With r2SCAN meta-GGA, we obtain for CoTaGe (#129) (+1.5% [001] uniaxial strain, lateral dimensions fixed) a mean distance to the nearest neighbour of 2.476 Å, a shortest distance from Ta to its first shell of neighbours of 2.661 Å and a longest distance from Ta to its first shell of neighbours of 2.784 Å.
With DFT (PBEsol), we obtain for Rb2TiCl6 (rubidium hexachlorotitanate) (#148) (constrained to the Rb2ZrCl6 lattice) a mean distance to the nearest neighbour of 2.613 Å and a mean distance from the Ti site to its 6 nearest neighbours of 2.341 Å.
With HSE06 hybrid DFT, we obtain for Hg2Zn3CdS5Se (#8) ((001) biaxial strain, ε_∥ = +3.6%, ε_⊥ = 0) a mean distance to the nearest neighbour of 2.485 Å, a shortest distance from Hg to its first shell of neighbours of 2.579 Å and a longest distance from Hg to its first shell of neighbours of 2.674 Å.
Calculations on SnSi3O8 (C2/m) (on the lattice of GeSi3O8) with r2SCAN meta-GGA yield a mean distance to the nearest neighbour of 1.759 Å and a mean distance from the Sn site to its 6 nearest neighbours of 1.960 Å.